First-principles data

## WIr2In (P4/mmm), (110) surface, 16.1 Å film
r2SCAN results
surface energy per unit area: 2.21 J m⁻²

## Ba$_{2}$PtPd(010) surface (P2$_{1}$/m), 9.2 Å film
SG4 results
surface energy per unit area: 0.70 J m⁻²

## V2Ru3Ge2 (R3m), (11-20) surface, 8.3 Å film
PBEsol results
surface energy per unit area: 2.30 J m⁻²

## Sc2Pd2Sn (P4/mbm), (100) surface, 15.0 Å film
PBEsol results
surface energy per unit area: 1.53 J m⁻²

## Pb2SnS3 (Pmmn), (010) surface, 18.6 Å film
r2SCAN results
surface energy per unit area: 0.28 J m⁻²

## GeTe$_{2}$(001) surface (C2/c), 20.1 Å film
MS-B86bl results
remark: doubtful: it includes the strain energy of another functional's geometry
surface energy per unit area: 0.31 J m⁻²

## Ca$_{3}$Mg$_{2}$In$_{3}$(010) surface (Immm), 4.9 Å film
r2SCAN+D3(BJ)-ATM results
remark: doubtful: it includes the strain energy of another functional's geometry
surface energy per unit area: 0.61 J m⁻²

## Cr(111) surface (Pm$\bar{3}$n), 5.5 Å film
SevenNet-l3i5 (machine-learned potential) results
surface energy per unit area: 3.56 J m⁻²
measured: Cr (bcc, Im-3m): mean surface energy 2.32 J/m² (best value, extrapolated to 0 K)

## LaY$_{5}$As$_{6}$(010) surface (C2/m), 18.5 Å film
SevenNet-0 (machine-learned potential) results
surface energy per unit area: 1.24 J m⁻²

## Mg3Rh2Zn4 (C2/m), (100) surface, 8.3 Å film
HSE06 results
remark: doubtful: it includes the strain energy of another functional's geometry
surface energy per unit area: 1.44 J m⁻²

## trirutile ZnTa$_{2}$O$_{6}$(100) surface, 4.7 Å film
r2SCAN results
surface energy per unit area: 1.08 J m⁻²

## ScAl$_{2}$(11$\bar{2}$0) surface (P6/mmm), 6.7 Å film
LDA results
remark: doubtful: it includes the strain energy of another functional's geometry
surface energy per unit area: 1.57 J m⁻²

## LaYNiCu(010) surface (Amm2), 3.8 Å film
LDA results
remark: doubtful: it includes the strain energy of another functional's geometry
surface energy per unit area: 1.24 J m⁻²

## NbCoAl(100) surface (Pnma), 9.0 Å film
HSE06 results
remark: doubtful: it includes the strain energy of another functional's geometry
surface energy per unit area: 2.48 J m⁻²

## Sr3Bi2O (Cmcm), (110) surface, 11.3 Å film
r2SCAN results
surface energy per unit area: 0.60 J m⁻²

## double perovskite Ca$_{2}$AlTaO$_{6}$(010) surface, 8.1 Å film
PBEsol results
surface energy per unit area: 1.55 J m⁻²